{"formula": "tetragonal BaAg2Zn2", "sg": "I4/mmm", "xc": "r2SCAN", "elastic constant (C11) [GPa]": 82.4, "elastic constant (C12) [GPa]": 27.0, "elastic constant (C13) [GPa]": 42.9, "elastic constant (C33) [GPa]": 66.6, "elastic constant (C44) [GPa]": 21.6, "elastic constant (C66) [GPa]": 5.1}
{"formula": "rhombohedral Ti6CBi", "sg": "R-3m", "xc": "r2SCAN", "mean Bader basin volume (Ti) [Å³]": 15.0, "mean Bader basin volume (C) [Å³]": 14.6, "mean Bader basin volume (Bi) [Å³]": 29.8}
{"formula": "monoclinic Sc4PNS2", "sg": "P2/m", "xc": "r2SCAN", "absorption of a small sphere in water (400 to 700 nm) [μm²/μm³]": 14, "absorption of a small sphere in water (700 to 1350 nm) [μm²/μm³]": 18}
{"formula": "tetragonal IrSb2O6", "sg": "P4_2/mnm", "xc": "r2SCAN", "magnetic moment [μB per atom]": 0.00}
{"formula": "columbite-(Fe) (iron(II) niobate)", "xc": "r2SCAN+U", "distance to the next valence band of its spin [eV]": 0.10}
{"formula": "orthorhombic Hg3Nb2(SO4)F10", "sg": "Fdd2", "xc": "r2SCAN+rVV10", "distance to the next valence band [eV]": 0.01}
{"formula": "tetragonal LiSr2C3H", "sg": "P4/mbm", "xc": "r2SCAN", "hole mass (in the ab plane) [m_e]": 0.31, "hole mass (along c) [m_e]": 1.9}
{"formula": "cubic MnRuRhAl", "sg": "F-43m", "xc": "r2SCAN", "interband ε2 (0.5 eV)": 41, "interband ε2 (0.75 eV)": 21, "interband ε2 (1 eV)": 37, "interband ε2 (1.25 eV)": 34, "interband ε2 (1.5 eV)": 33, "interband ε2 (2 eV)": 23}